Simulation summary

At the rev-vdW-DF2 level, the reaction CH3CH(CH3)OH* → CH3CH(CH2)OH* + H* on W(110) (remark: not checked against measurements) shows a reaction energy for separately adsorbed reactants and products of -0.56 eV.

According to CCSD(T)//ωB97X-D3(BJ), the gas-phase dissociation SiCl(OMe) → Si(OMe) + Cl (remark: not checked against measurements) has a bond dissociation energy at 0 K of 4.62 eV.

According to r²SCAN+rVV10, the reaction O-H* + SiMe3(OMe) → O-SiMe3* + MeOH (SiMe3(OMe) = methoxytrimethylsilane) on methylated amorphous SiO2 with 2.8 Si-CH3/nm² and 1.4 OH/nm² (model of SiOCH) (cell footprint 1.45 nm²) (remark: this method missed its lab check on barriers; one patch of a glass that a learned potential made; the slab may have a lower form) has a barrier height measured from the adsorbed state of 1.42 eV and a transition-state energy relative to the separated reactants of 0.53 eV.

At the r²SCAN+rVV10 level, antimony cluster containing 3 atoms, supported on copper(111) (lowest-energy 2D structure, lying flat) shows a minimum Sb-Sb interatomic distance in the cluster of 2.96 angstrom, a shortest bond length to surface Cu of 2.56 angstrom, a qB(cluster) of 0.24 e, a net Hirshfeld spin moment of the cluster of 0.0 μB and a cluster–substrate binding energy excluding the relaxation of the detached cluster (positive = bound) of 5.94 eV.

At the scalar-relativistic ωB97M-V level, a single gas-phase pair of neutral Li atoms (lowest state identified, spin-unrestricted SCF) (remark: unlike r2SCAN's) shows a number of excess majority-spin electrons at a distance of 1.1 Å of 0.00, a number of excess majority-spin electrons at a distance of 1.2 Å of 0.00 and a number of excess majority-spin electrons at a distance of 1.3 Å of 0.00.

At the HSE06 on r²SCAN+rVV10 geometries level, polar orthorhombic (Pca21) HfO2 with Ce on 6.25% of the cation sites (unstressed, a single quasi-random Hf30Ce2O64 supercell, uniform P reversal in which polar and spacer layers trade places) (remark: not checked against measurements; may be too low, as this method's own top may lie elsewhere; another path to the same state is lower) shows an activation barrier for ferroelectric switching of 40.2 meV per formula unit.

According to DLPNO-CCSD(T)/CBS//B3LYP-D4 plus ωB97M-V/SMD solvation, the aqueous reaction H2O2 + SiH(SiH3)3 → H2O + SiH(SiH3)2(OSiH3) (undissociated molecules at 1 mol/L in pure water, no explicit solvent) (remark: checked against only a few measurements) has a free energy of reaction ΔGr (T = 25 °C) of -485.8 kJ/mol.

At the HSE06 on r²SCAN geometries level, an O atom (bonded to 3 In and 1 Zn; to 2 In and 2 Zn without the defect; 2.56 Å from the defect) at interstitial H (charge -1; as a hydroxyl; nearest metals Zn at 2.4 Å, Zn at 2.5 Å, In at 2.6 Å, In at 2.6 Å and In at 2.8 Å) in a-InZnO (In:Zn = 1:2) (remark: such values missed their lab check; a learned potential made the glass; it may ionize in a larger cell; metals trap two of the electrons, and in HSE06 such forms are almost never as stable as charge +1; includes a lasting rearrangement of the glass) shows a ¹⁷O quadrupolar coupling constant C_Q of 1.75 MHz.

According to PBEsol on rescaled r²SCAN geometries, a free-standing 0.16 nm thick (100) film of Mo (Im-3m) (1 atomic layer) (remark: not checked against measurements; the relaxation wasn't fully converged) has an energy per atom relative to the bulk crystal at 0 K of 5.366 eV/atom and an effective surface energy γ_eff at 0 K (excess energy per nominal area) of 4.39 J/m2.

According to rev-vdW-DF2, Al(C2H5)2Cp adsorbed on Al-terminated RuAl(100) (remark: this method missed its lab check on binding energies) has a harmonic Gibbs free energy of adsorption at 10 Pa and 200 °C of -0.31 eV, a harmonic Gibbs free energy of adsorption at 10 Pa and 300 °C of 0.02 eV and a harmonic Gibbs free energy of adsorption at 10 Pa and 400 °C of 0.34 eV.

According to r²SCAN-D4//ωB97X-D3(BJ), dissociative electron attachment to gas-phase TiH2Cl2 yielding TiH2Cl⁻ + Cl (remark: not checked against measurements) has a 0 K thermochemical threshold energy of 3.12 eV.

At the harmonic transition-state theory on rev-vdW-DF2 level, the reaction AlFI3* → AlI3* + F* on Al/Ir-terminated IrAl(110) (remark: this method missed its lab check on barriers; the barrier may be far too high, as the path may not begin at the reactant's lowest pose; only an estimate, as no saddle converged) shows a log₁₀(k_−1/s⁻¹), reverse step, per site with θ = 1 for each reacting adsorbate, T = 300 °C of 4.5.

At the PW6B95-D3(BJ)//ωB97X-D3(BJ) level, the reaction of MoO2F2 with HCl to form MoO2ClF and HF in the gas phase (remark: the same calculation in ωB97M-V missed its lab check on transition metals' reaction enthalpies) shows a ΔH_rxn at 298 K of -2.0 kJ/mol.

At the r²SCAN ΔSCF level, a Ge vacancy complexed with O in an interstitial position in zinc blende Si0.5Ge0.5 (F-43m, #216) (an ordered alloy, charge 0, atom: Ge with 4 Si at 2.42 to 2.53 Å, 3.6 Å from the defect) (remark: such values missed their lab check; one k-point can split like atoms by about 0.3 eV) shows a binding-energy shift of the Ge 2p photoemission peak from its position in the defect-free material of 0.04 eV, an initial-state Ge 2p binding-energy shift with respect to the pristine crystal of 0.09 eV and a core-hole screening component of the germanium 2p XPS chemical shift vs. the defect-free crystal of -0.05 eV.

At the transition-state theory on r²SCAN+rVV10 level, tetrakis(dimethylamido)hafnium adsorbed on bare TiSi2 (C54) (001) (at a gas pressure of 10 Pa, in a 1.57 nm² simulation cell) (remark: not checked against measurements; the slab has a lower form) shows a base-10 logarithm of the equilibrium fractional coverage of the intact adsorbate at 250 °C, without reactions of 0.0.

At the rev-vdW-DF2 level, Hf7P4 (C2/m, #12) (remark: not checked against measurements) shows a harmonic Gibbs free energy of formation at 200 °C from solid Hf and black phosphorus of -1.069 eV/atom, a harmonic Gibbs free energy of formation at 300 °C from solid Hf and black phosphorus of -1.065 eV/atom and a harmonic Gibbs free energy of formation at 400 °C from solid Hf and black phosphorus of -1.060 eV/atom.

According to transition-state theory on PBE0-D3(BJ), the gas-phase reaction Sn(nPr)4 → SnH(nPr)3 + propene (remark: not checked against measurements) has a log10 of the high-pressure-limit unimolecular rate constant k∞ in s⁻¹ at 200 °C of -18.7, a log10 of the high-pressure-limit unimolecular rate constant k∞ in s⁻¹ at 300 °C of -13.0 and a log10 of the high-pressure-limit unimolecular rate constant k∞ in s⁻¹ at 400 °C of -8.9.

According to LAK on r²SCAN geometries, an O atom (bonded to 3 Ga; 2.86 Å from the defect) at interstitial H (charge +1; as a hydroxyl; nearest metals Ga at 2.5 Å, Ga at 2.5 Å, Ga at 2.7 Å, Ga at 3.3 Å and Ga at 3.5 Å) in a-InGaO (In:Ga = 1:2) (remark: such values missed their lab check; a learned potential made the glass) has a ¹⁷O quadrupolar coupling constant C_Q of 4.93 MHz.

At the ωB97M-V//ωB97X-D3(BJ) level, gaseous Co(MeCp)2 (name: bis(methylcyclopentadienyl)cobalt) shows a ground-state spin multiplicity (2S + 1) of 2.

According to r²SCAN-D4//ωB97X-D3(BJ), the gas-phase silylation RhCl(CO)2 + Si2Cl6 → Rh(SiCl3)(CO)2 + SiCl4 (remark: not checked against measurements) has a TS enthalpy at 298 K relative to separated reactants (singlet pathway, step 1 of 2) of -14.5 kJ/mol.

At the PBE0-D3(BJ)//ωB97X-D3(BJ) level, the prereaction complex for gas-phase formation of W(C2H5)I(CO)5 from W(CO)5 and CH3CH2I by oxidative addition (OA) (singlet spin state) (remark: not checked against measurements) shows an enthalpy relative to the separated reactants at 298 K of -110.6 kJ/mol.

According to DFT-PBEsol, wurtzite GaN carrying Mg on the cation sublattice at 8.33% site occupancy and O on the anion sublattice at 8.33% site occupancy (zero stress, one Ga44Mg4N44O4 SQS supercell, coherent switching path through the planar layered-hexagonal structure) (remark: not checked against measurements) has an activation barrier for ferroelectric switching of 393.9 meV per formula unit and an energy offset of the reversed-polarization state from the starting state, without dopant migration of 0.2 meV per formula unit.

At the HSE06-D3(BJ)//r²SCAN+rVV10 level, tricarbonyl(trimethylenemethane)ruthenium adsorbed on a full inhibitor layer of 3-hexyne (bound by hexyne + H* → C6H11*; 2.7 per nm²) on amorphous MoO3 with 4.1 OH per nm² (a model of molybdenum's native oxide) (1.46 nm² cell) (remark: not checked against measurements; one patch of a glass that a learned potential made) shows a molecular ΔE_ads (negative for binding) of -0.56 eV.

At the RPBE level, Ru-segregated Mo(001)/TiN(001) coincidence interface (solute coverage 1 atom per 0.79 nm², 8:9 coincidence cell, 45° rotation, TiN strained -0.7% and -0.7%) (remark: the same calculation in r2SCAN missed its lab check; an idealized interface, with no sites tried inside the TiN) shows a Rice-Wang change in work of separation per solute atom, solute on the TiN fracture surface (negative if embrittling) of 4.09 eV.

According to ωB97M-V//ωB97X-D3(BJ), the gas-phase dissociation SnCl2(NMe2)2⁺ → SnCl(NMe2)2⁺ + Cl (remark: not checked against measurements; a ground state's spin is unsure) has a dissociation energy at 0 K of 2.85 eV.

At the r²SCAN+rVV10//rev-vdW-DF2 level, a (201) slab of CuAl (C2/m, #12) (outer planes as cut: AlCu/Al/Cu2/Cu at depths of 0.0/0.1/0.7/0.8 Å, axes: 12.1 × 4.1 × 6.9 Å) (remark: not checked against measurements) shows a work function φ of 4.38 eV.

According to ωB97M-V//ωB97X-D3(BJ), the gas-phase dissociation CH2=C=O⁺ → CH2C⁺ + O (parent molecule: ketene) (remark: not checked against measurements) has a dissociation energy at 0 K of 8.94 eV.

According to transition-state theory on optB88-vdW//r²SCAN+rVV10, MoO2Cl2 adsorbed on a full inhibitor layer of bis(dimethylamino)dimethylsilane (bound by SiMe2(NMe2)2 → SiC6H17N2* + ½ H2; 1.2 per nm²), less one molecule per cell, on bare Pt(111) (1.67 nm² cell, gas at 10 Pa) (remark: not checked against measurements; with estimated vibrations) has a base-10 logarithm of the equilibrium fractional coverage of the intact adsorbate at 400 °C, without reactions of -5.6.

According to HSE06 ΔSCF, an O atom (bonded to 2 Si at 1.63 to 1.64 Å with an angle of 133°; 5.0 Å into the amorphous SiO2 from the interface at the Si face (0001) of 4H-SiC) in a stack of polar-face SiO2/4H-SiC interface model 4 (remark: atoms' shifts narrowly missed their lab check; one small model of the interface) has an O 1s binding energy shift relative to the average inside the amorphous SiO2 of -0.10 eV.

At the DFT (r2SCAN) level, GaN in the flat-layer P6_3/mmc-type hexagonal structure (planarity imposed), 25% of cation sites occupied by Sc (in-plane lattice fixed to that of wurtzite (0001) at -2% biaxial strain, one Ga36Sc12N48 special quasirandom structure) (remark: not checked against measurements) shows a lattice parameter a of 3.208 angstrom and a lattice constant c of 5.236 angstrom.

According to r²SCAN+rVV10//rev-vdW-DF2, SiIN(CH3)2 surface species on a Mo3Si(110) slab with silicon termination (remark: the same calculation in rev-vdW-DF2 missed its lab check) has a formation energy relative to CH4(g), NH3(g), SiH4(g), HI(g) and H2(g) of -0.72 eV.

At the HSE06 on r²SCAN geometries level, an O atom (bonded to 2 In and 1 Ga; 3.53 Å from the defect) at an O vacancy holding two H (charge 0; as two H on metals; the missing O was bonded to 3 In and 1 Zn; nearest metals Zn at 2.1 Å, In at 2.2 Å, In at 2.3 Å, In at 2.5 Å and Zn at 3.1 Å) in amorphous In-Ga-Zn oxide (In:Ga:Zn = 4:2:3) (remark: such values missed their lab check; a learned potential made the glass) shows a ¹⁷O quadrupolar coupling constant C_Q of 5.40 MHz.